Calculated properties

We ran ωB97M-V with measured sublimation enthalpies on the reaction Mo(PhEt)2(g) + 22/3 (CH3)2NNH2(g) → Mo(s) + 22/3 CH3NCH2(g) + 22/3 HCN(g) + 26/3 CH4(g) (PhEt: ethylbenzene) (remark: this method missed its lab check) and found that its reaction enthalpy at 298 K is 1.67 eV.
When the reaction RuF5(g) + 5/2 CH3CH(CH3)OH(g) → Ru(s) + 5/2 CH3C(CH3)O(g) + 5 HF(g) is calculated with ωB97M(2) with measured sublimation enthalpies (remark: the same calculation in ωB97M-V missed its lab check), the reaction enthalpy at 298 K is -4.03 eV.
When the reaction Rh(Me-amd)(CO)2(g) + 4 H2O(g) → Rh(s) + 2 CO2(g) + 2 HCN(g) + 2 CO(g) + 15/2 H2(g) (Me-amd: N,N'-dimethylacetamidinate) is calculated with ωB97M(2) with measured sublimation enthalpies (remark: the same calculation in ωB97M-V missed its lab check), the reaction enthalpy at 298 K is 4.91 eV.
We ran ωB97M(2) with measured sublimation enthalpies on the reaction Ir(C2H4)2(acac)(g) + 3/2 N2H4(g) → Ir(s) + 2 C2H4(g) + 3 HCN(g) + 2 CO(g) + 5 H2(g) (acac: acetylacetonate) (remark: the same calculation in ωB97M-V missed its lab check) and found that its reaction enthalpy at 298 K is 4.70 eV.
We ran CCSD(T) with measured sublimation enthalpies and rev-vdW-DF2's formation energy of the solid on the reaction Mo(C6H6)2(g) + 2 SiH4(g) → MoSi2(s) + 2 C6H6(g) + 4 H2(g) and found that its reaction enthalpy at 298 K is -3.64 eV.
When the reaction Co(iPr-amd)2(g) + Al(CH3)3(g) → CoAl(s) + 2 CH3CN(g) + 13/2 C2H4(g) + 2 HCN(g) + 9/2 H2(g) (iPr-amd: N,N'-diisopropylacetamidinate) is calculated with ωB97M(2) with measured sublimation enthalpies and rev-vdW-DF2's formation energy of the solid (remark: the same calculation in ωB97M-V missed its lab check), the reaction enthalpy at 298 K is 9.10 eV.